First-principles data

Y8P3Te4Se (space group R-3m), Y-site La (next to 3 P and 3 Te), sublattice concentration 1/16 | DFT (PBEsol) | substitution energy 0.02 eV
BiTeO3I (space group P21/c), Bi-site Sn, sublattice concentration 1/4 | r²SCAN+rVV10 (remark: doubtful: it includes the strain energy of another functional's geometry) | substitution energy 0.64 eV
chalcopyrite ZGP (space group I-42d), Ge-site Pt, sublattice concentration 1/8 | HSE06 hybrid DFT (remark: doubtful: it includes the strain energy of another functional's geometry) | substitution energy 1.32 eV
SrRh2B2N (space group I4/mmm), K substituting for Sr, 1 in 5 | DFT (PBEsol) | substitution energy 2.60 eV
Ag2ZnSnS3Te (space group P1), Te-site I, sublattice concentration 1/5 | r²SCAN+rVV10 (remark: doubtful: it includes the strain energy of another functional's geometry) | substitution energy -0.12 eV
alpha-stannous oxide (space group P4/nmm), Sn-site Te, sublattice concentration 1/16 | r²SCAN+rVV10 (remark: doubtful) | substitution energy 3.61 eV
L12 TiPd3, Pd-site Li, sublattice concentration 1/24 | PET-OMat-S (machine-learned potential) | substitution energy 0.76 eV
ordered Zr0.75Ti0.25N (space group I4/mmm), N-site C (next to 1 Ti and 5 Zr), sublattice concentration 1/16 | DFT-LDA (remark: doubtful: it includes the strain energy of another functional's geometry) | substitution energy 2.46 eV
barium bismuthate (space group P-1), Bi-site Se (site 2 of 2), sublattice concentration 1/6 | OFR2 (remark: doubtful: it includes the strain energy of another functional's geometry) | substitution energy 1.49 eV
hexagonal zinc telluride (space group P63mc), Zn-site Ge, sublattice concentration 1/18 | MACE-MPA-0 (machine-learned potential) | substitution energy 1.51 eV
LaS2 (space group Pnma), P substituting for S (site 2 of 3), 1 in 32 | DFT (PBEsol) (remark: doubtful: the cell isn't fully relaxed) | substitution energy 0.90 eV
SrAg4Zn (space group P3m1), Sr-site Y, sublattice concentration 1/9 | AM05 (remark: doubtful: it includes the strain energy of another functional's geometry) | substitution energy 0.17 eV
WPt6Au (space group P4/mmm), Au-site Ga, sublattice concentration 1/4 | r²SCAN+SOC (remark: doubtful: it includes the strain energy of another functional's geometry) | substitution energy -1.49 eV
silicon dioxide (space group P1), O-site S (site 8 of 8), sublattice concentration 1/40 | MACE-MPA-0 (machine-learned potential) | substitution energy 4.02 eV
MgRh2BiO6 (space group R3), O-site F (3-fold site), sublattice concentration 1/24 | r2SCAN meta-GGA | substitution energy -0.91 eV
Ag6Al5 (space group Cm), Ge substituting for Al (next to 4 Ag and 8 Al), 1 in 15 | r²SCAN+SOC (remark: doubtful: it includes the strain energy of another functional's geometry) | substitution energy 0.60 eV
Y2V2O7 (space group Fd-3m), vanadium-site Pd, sublattice concentration 1/8 | DFT (PBEsol) | substitution energy 5.04 eV
Ba2Ir3AgSn4 (space group C222), Sn-site Bi (site 1 of 3), sublattice concentration 1/12 | r2SCAN meta-GGA | substitution energy 0.46 eV
AuSb4Te7 (space group P-3m1), Sb-site Pb (site 2 of 2), sublattice concentration 1/12 | rVV10 | substitution energy -0.37 eV
MnCo3Ga4 (space group P4/mmm), Co-site Fe (8-fold site), sublattice concentration 1/12 | DFT (PBEsol) | substitution energy 0.31 eV
Pd3S8 (space group R-3), S-site Se (4-fold site), sublattice concentration 1/24 | GAM (remark: doubtful: it includes the strain energy of another functional's geometry) | substitution energy 0.14 eV
BaAlBO3F2 (space group P-62c), O-site As, sublattice concentration 1/18 | r²SCAN+D3(BJ)-ATM (remark: doubtful: it includes the strain energy of another functional's geometry) | substitution energy 8.74 eV
chalcopyrite silver aluminium telluride, Al-site Bi, sublattice concentration 1/8 | DFT (PBEsol) | substitution energy 1.48 eV
Hf4SnS7Se3 (space group P3m1), Hf-site Bi (site 3 of 4), sublattice concentration 1/12 | r²SCAN+rVV10 | substitution energy 5.30 eV
Ca2Ru2O7 (space group I41/amd), Ca-site Gd, sublattice concentration 1/8 | MACE-MPA-0 (machine-learned potential) | substitution energy -2.77 eV
La6Sn2NO (space group Fm-3m), N-site As, sublattice concentration 1/4 | WC (remark: doubtful: it includes the strain energy of another functional's geometry) | substitution energy 3.27 eV
WNi7 (space group P-6m2), Co substituting for Ni (site 3 of 3), 1 in 21 | PET-OMat-S (machine-learned potential) | substitution energy 0.16 eV
beta-ditantalum nitride, Ta-site Sr, sublattice concentration 1/18 | PET-OMat-S (machine-learned potential) | substitution energy 3.66 eV
La2BiO2 (space group I4/mmm), Sr substituting for Bi, 1 in 5 | AM05 (remark: doubtful: it includes the strain energy of another functional's geometry) | substitution energy 1.36 eV
NbAu2 (space group P6/mmm), Cd substituting for Au, 1 in 18 | r²SCAN+rVV10 | substitution energy 0.59 eV
Fe3Pd13 (space group Amm2), Pd-site Ag (site 3 of 7), sublattice concentration 1/26 | DFT (PBEsol) | substitution energy 0.20 eV
NbO (space group Pm-3m), Sc substituting for Nb, 1 in 12 | DFT-LDA (remark: doubtful: it includes the strain energy of another functional's geometry) | substitution energy -1.63 eV